According to DFT (r2SCAN), LaCm3Co8 (space group P-4m2) has a V/N of 16.1 Å³/atom.